Calculated properties

compound; space group; method; result
Hf3NiAl2C; Fd-3m; DFT-r2SCAN; DOS at EF 0.50 per eV per atom
orthorhombic TmPdAl; #62; DFT-r2SCAN; "reflectivity at 450 nm 57 %; reflectivity at 550 nm 59 %; reflectivity at 633 nm 59 %; reflectivity at 650 nm 60 %"
Ag3Mg2SbO6; P3112; DFT-r2SCAN; "Ag 4d electron count per atom (filled states) 9.7; Ag 4d-band center vs. VBM (occupied states) -2.99 eV; Sb 5s electron count per atom (filled states) 0.7; Sb 5s-band center vs. VBM (occupied states) -8.65 eV; Sb 5p electron count per atom (filled states) 1.1; Sb 5p-band center vs. VBM (occupied states) -5.43 eV"
C14H24Cu2O18; P-1; r2SCAN+rVV10; "hole effective mass at 9° from the c axis 21 m₀; hole mass 26° off the a-axis 37 m₀"